{"formula": "RhIr2Al3", "sg": "P4/mmm", "xc": "r²SCAN", "reflectance (450 nm) [%]": 39, "reflectance (550 nm) [%]": 43, "reflectance (633 nm) [%]": 47, "reflectance (650 nm) [%]": 48}
{"formula": "BiAlPd₆", "sg": "P4/mmm", "xc": "r²SCAN", "reflectance (450 nm) [%]": 65, "reflectance (550 nm) [%]": 66, "reflectance (633 nm) [%]": 63, "reflectance (650 nm) [%]": 62}
{"formula": "BiPdSr", "sg": "I4₁md", "xc": "r²SCAN+rVV10", "reflectance (450 nm) [%]": 40, "reflectance (550 nm) [%]": 41, "reflectance (633 nm) [%]": 48, "reflectance (650 nm) [%]": 47}
{"formula": "Al₂Pt₂CoFeTi₂", "sg": "P4̄m2", "xc": "r²SCAN", "reflectance (450 nm) [%]": 50, "reflectance (550 nm) [%]": 48, "reflectance (633 nm) [%]": 46, "reflectance (650 nm) [%]": 47}
{"formula": "SnAg₂La₈", "sg": "C2/m", "xc": "r²SCAN", "reflectance (450 nm) [%]": 58, "reflectance (550 nm) [%]": 64, "reflectance (633 nm) [%]": 65, "reflectance (650 nm) [%]": 65}
{"formula": "AlZr₄Ge₇", "sg": "I4̄m2", "xc": "r²SCAN", "reflectance (450 nm) [%]": 55, "reflectance (550 nm) [%]": 56, "reflectance (633 nm) [%]": 56, "reflectance (650 nm) [%]": 57}
{"formula": "Au₈Hf", "sg": "I4/mmm", "xc": "r²SCAN", "reflectance (450 nm) [%]": 42, "reflectance (550 nm) [%]": 46, "reflectance (633 nm) [%]": 64, "reflectance (650 nm) [%]": 64}
{"formula": "Rh₄La₂CaAs₃", "sg": "P4̄m2", "xc": "r²SCAN", "reflectance (450 nm) [%]": 51, "reflectance (550 nm) [%]": 51, "reflectance (633 nm) [%]": 51, "reflectance (650 nm) [%]": 49}
{"formula": "Cs3Sn2I9", "sg": "P-3m1", "xc": "r²SCAN+rVV10", "reflectance (450 nm) [%]": 17, "reflectance (550 nm) [%]": 13, "reflectance (633 nm) [%]": 11, "reflectance (650 nm) [%]": 12}
{"formula": "Pd", "sg": "I4/mmm", "xc": "r²SCAN", "reflectance (450 nm) [%]": 65, "reflectance (550 nm) [%]": 71, "reflectance (633 nm) [%]": 76, "reflectance (650 nm) [%]": 77}
{"formula": "V₅NbSb₂", "sg": "P4̄m2", "xc": "r²SCAN", "reflectance (450 nm) [%]": 59, "reflectance (550 nm) [%]": 60, "reflectance (633 nm) [%]": 62, "reflectance (650 nm) [%]": 62}
{"formula": "CoSrC", "sg": "P2₁/c", "xc": "r²SCAN", "reflectance (450 nm) [%]": 41, "reflectance (550 nm) [%]": 45, "reflectance (633 nm) [%]": 45, "reflectance (650 nm) [%]": 44}
{"formula": "CdAuCa", "sg": "Pnma", "xc": "r²SCAN", "reflectance (450 nm) [%]": 64, "reflectance (550 nm) [%]": 65, "reflectance (633 nm) [%]": 56, "reflectance (650 nm) [%]": 57}
{"formula": "Pt9CuIn2", "sg": "P4/mmm", "xc": "r²SCAN", "reflectance (450 nm) [%]": 59, "reflectance (550 nm) [%]": 66, "reflectance (633 nm) [%]": 67, "reflectance (650 nm) [%]": 67}
{"formula": "Al₃Ca", "sg": "R3̄m", "xc": "r²SCAN", "reflectance (450 nm) [%]": 65, "reflectance (550 nm) [%]": 65, "reflectance (633 nm) [%]": 68, "reflectance (650 nm) [%]": 68}
{"formula": "Rh₃LaAs", "sg": "I4mm", "xc": "r²SCAN", "reflectance (450 nm) [%]": 52, "reflectance (550 nm) [%]": 54, "reflectance (633 nm) [%]": 55, "reflectance (650 nm) [%]": 55}